First-principles data

crystal; symmetry; system; theory; remark; result; experimental value
Hf2RuNi; P4/mmm; -; PBEsol; -; Debye temperature (elastic) 300.0 K; -
tetragonal hafnium oxide(100); -; film 7.1 angstroms in thickness; LDA; -; CBM depth below vacuum 2.50 eV; HfO2 (phase not stated): electron affinity 2.7 eV
zirconium carbide (ZrC); -; (001) film, thickness t ≈ 9 Å; MS2; -; E_vac − EF 3.93 eV; -
SnGe₄Si₇; P1; Sb_Ge (site 1 of 4), 1 out of 8; PBE; doubtful; energy of substitution 0.84 eV; -
θ-Al2O3; C2/m; (100) surface, 22.9 Å film; PBEsol; -; CBM depth below vacuum 2.50 eV; Al2O3 (phase not stated): electron affinity 1.35 eV
boron subphosphide (B₆P); R3̄m; -; LAK; -; "computed maximum gap around the Fermi energy 2.892 eV; computed E_gap (HOMO-LUMO) 2.892 eV"; band gap 3.3 eV (boron carbide type, 300 K, indirect, E perpendicular to c, optical absorption)
rock-salt InN; Fm-3m; (001) surface, 4.7 Å film; PBEsol; -; surface energy per unit area 0.92 J/m2; -
ZnZrF6; Fm-3m; -; PBEsol; -; "computed maximum gap around the Fermi energy 5.958 eV; computed E_gap (HOMO-LUMO) 5.958 eV"; -
RuPtGeSi; P2₁; -; PET-OMat-S (machine-learned potential); -; minimum optical phonon frequency ω_min at the Γ point (imaginary modes negative) 57.18 1/cm; -
rh-indium oxide(101̄1); -; film 4.6 angstroms in thickness; HSE06@PBE; -; valence band maximum below the vacuum level 7.17 eV; In2O3 (Ia-3): ionisation energy 8.15 eV
B1 scandium nitride(001); -; film 11.3 angstroms in thickness; PBEsol; -; computed energy band gap 0.00 eV; bulk ScN (Fm-3m): band gap 0.9 eV
TaC; -; (001) film, about 9 Å thick, with Nb for the outermost Ta; PBE; -; E_vac − EF 3.34 eV; -
Nowotny–Juza lithium zinc phosphide(110); -; film 10.2 angstroms in thickness; PBE0@PBE; -; valence band maximum below the vacuum level 5.04 eV; -
calcium telluride (CaTe); -; (110) film, ca. 9 Å thick, outermost calcium exchanged for zinc; PBEsol; -; CBM depth below vacuum 5.54 eV; -
In₆AlGaP₂Sb₆; Imm2; -; MS2; doubtful: it includes the strain energy of another functional's geometry; ΔEf -0.11 eV/atom; -
CdMg4S5; Cm; neutral S vacancy (site 4 of 5), 30-atom cell, from the pure elements; r2SCAN; -; defect formation enthalpy ΔHf 4.04 eV; -